Calculated properties

r2SCAN with HSE06 band edges run on calcium gallium nitride (Ca6GaN5) (P6_3/mcm, no. 193), iron atom occupying a gallium lattice site (remark: further charges may be stable) finished: ε(+2/+1) − Ev = 0.13 eV
r2SCAN with HSE06 band edges run on LaVO4 (P21/c), Cr on V's site, in the growth that favours it most finished: defect formation energy at the valence band maximum (q = +1) = -2.87 eV, defect formation energy at the valence band maximum (q = 0) = 0.03 eV, defect formation energy at the valence band maximum (q = -1) = 3.48 eV
GW (G0W0@HSE06) run on platinum(IV) selenide (R-3m, no. 166) finished: calculated electronic band gap = 0.53 eV [lab value: PtSe2 (1T, P-3m1): band gap = 0.62 eV (film, bilayer, scanning tunneling spectroscopy)]
hybrid DFT (HSE06) run on amorphous Ta2O5, interstitial Co (remark: this method failed its lab check; a learned potential made the glass) finished: site-to-site standard deviation of the ε(+3/+2) transition level relative to the valence band maximum = 0.18 eV, site-to-site standard deviation of the ε(+2/+1) transition level relative to the valence band maximum = 0.26 eV, site-to-site standard deviation of the ε(+1/0) transition level relative to the valence band maximum = 0.11 eV
r2SCAN+rVV10 run on H2SeO4 (P2_12_12_1, no. 19) finished: phonon contribution to the entropy (T = 50 K) = 13.3 J/(mol K)
r2SCAN+SOC run on InTe2Se (P2_1/m, no. 11) (remark: The undoped crystal's own electrons and holes change the coefficient by 10 μV/K or more up to 10²¹ per cm³ at 300 K, up to 10²¹ at 600 K and up to 10²¹ at 900 K, and the second set's often at heavier doping and lower temperature too. Those values, of which some even have their sign reversed, hang on the overlap, and on giving electrons and holes the same relaxation time. r2SCAN can close a real gap) finished: S (undoped, third-best conducting axis, 300 K) = -3 μV/K, S (undoped, third-best conducting axis, 600 K) = -18 μV/K, S (undoped, third-best conducting axis, 900 K) = -92 μV/K
r2SCAN+SOC run on intermetallic Fe4Zn (Fmmm, no. 69) finished: magnetocrystalline anisotropy constant = 0.51 MJ/m³, MCA energy = 0.048 meV per magnetic atom, anisotropy field Ba = 0.62 T, magnetic hardness parameter κ = 0.39, theoretical maximum energy product = 708 kJ/m³
r2SCAN+SOC run on intermetallic TiCoNiRh (Pmmm, no. 47) finished: magnetocrystalline anisotropy constant = 0.56 MJ/m³, MCA energy = 0.17 meV per magnetic atom, anisotropy field Ba = 3.6 T, magnetic hardness parameter κ = 2.16, theoretical maximum energy product = 30 kJ/m³
DFT (r2SCAN) run on intermetallic Mg6Rh2Ir (P-3m1, no. 164) finished: electric field gradient Vzz at Ir = -0.68 ×10²¹ V/m², ηQ(Ir) = 0.00, absolute value of eQV_zz/h at the iridium nucleus = 13.5 MHz, highest pure quadrupole resonance frequency of iridium = 6.73 MHz
r2SCAN+rVV10 run on NaAuGeTe3 (P2_1/m, no. 11), Mössbauer signal from 197Au nuclei finished: nuclear quadrupole splitting of Au = 2.86 mm/s, electric field gradient Vzz at Au = 26.7 ×10²¹ V/m², ηQ(Au) = 0.25
DFT (r2SCAN) run on intermetallic Ba2AuIn4Ga3 (P-4m2, no. 115) finished: electric field gradient Vzz at Au = -10.8 ×10²¹ V/m², ηQ(Au) = 0.00
DFT (r2SCAN) run on monoclinic HfO2 (P21/c), Ba on Hf's site next to C on O's site finished: minimum computed energy of the pair at 4.6 Å relative to the pair at its shortest separation (total charge -4) = -0.86 eV, minimum computed energy of the pair at 4.92 Å relative to the pair at its shortest separation (total charge -4) = -1.19 eV
r2SCAN+SOC run on bismuth scandium sulfide (Bi3ScS6) (R-3, no. 148), mobile holes (h⁺) (remark: The undoped crystal's own electrons and holes change the coefficient by 10 μV/K or more up to 10¹⁸ per cm³ at 900 K, and the second set's often at heavier doping and lower temperature too. Those values hang on the gap, and on giving electrons and holes the same relaxation time. r2SCAN usually makes a gap too narrow. HSE06 gives these bands a gap of 1.78 eV) finished: maximum S²σ/τ at 600 K = 29 ×10¹⁰ W/(m K² s), maximum S²σ/τ at 900 K = 32 ×10¹⁰ W/(m K² s)
r2SCAN shifted to the HSE06 gap run on rubidium sodium copper fluoride (Rb4NaCu3F12) (I4/mmm, no. 139) finished: real part of the complex refractive index at 589 nm = 1.15
r2SCAN+rVV10 run on Ca4C3S (R3m, no. 160) finished: DOS at EF = 0.054 per eV per atom
r2SCAN+rVV10 run on barium palladium neptunium telluride (BaPdNpTe3) (P2_1/m, no. 11) finished: DOS at the Fermi level (SOC included) = 0.39 per eV per atom
HSE06+SOC run on Ba6Hf5S16 (I4/mmm), electrons finished: peak τ-scaled power factor σS²/τ at 600 K under the constraint abs(S) ≥ 100 μV K⁻¹ = 9.3 ×10¹⁰ W/(m K² s), peak τ-scaled power factor σS²/τ at 900 K under the constraint abs(S) ≥ 100 μV K⁻¹ = 20 ×10¹⁰ W/(m K² s)
r2SCAN+SOC run on Cr3Si (Pm-3n) finished: magnetocrystalline anisotropy constant = 0.070 MJ/m³, MCA energy = 0.0067 meV per magnetic atom
r2SCAN with HSE06 band edges run on M-yttrium orthotantalate (C2/c, no. 15), tungsten atom occupying a tantalum lattice site (remark: further charges may be stable) finished: emission bandwidth at 300 K for hole capture by a center of charge 0 = 0.69 eV
hybrid DFT (HSE06) run on lithium copper manganese oxide (Li4Cu3MnO8) (R-3m, no. 166) finished: calculated electronic band gap = 0.52 eV
r2SCAN+U run on InW2O2F6 (Cm, no. 8) finished: electric field gradient Vzz at In = -4.37 ×10²¹ V/m², ηQ(In) = 0.42, absolute value of eQV_zz/h at the indium nucleus = 81.5 MHz, highest pure quadrupole resonance frequency of indium = 13.4 MHz
DFT (r2SCAN) run on intermetallic La6YGa2 (C2/m, no. 12) finished: electric field gradient Vzz at Y = 3.64 ×10²¹ V/m², ηQ(Y) = 0.39, electric field gradient Vzz at Ga = 3.19 ×10²¹ V/m², ηQ(Ga) = 0.03, absolute value of eQV_zz/h at the gallium nucleus = 13.2 MHz, highest pure quadrupole resonance frequency of gallium = 6.59 MHz
DFT (r2SCAN) run on intermetallic HfCoIr (Imma, no. 74) finished: electric field gradient Vzz at Hf = -2.36 ×10²¹ V/m², ηQ(Hf) = 0.35, absolute value of eQV_zz/h at the hafnium nucleus = 192 MHz, highest pure quadrupole resonance frequency of hafnium = 40.6 MHz, ηQ(Co) = 0.13
r2SCAN+SOC run on thorium iron hydride (Th2Fe17H3) (R-3m, no. 166) finished: local orbital moment on Th for spin quantisation along the c axis = -0.067 Bohr magnetons, m_orb(Th) for M ∥ a = -0.073 Bohr magnetons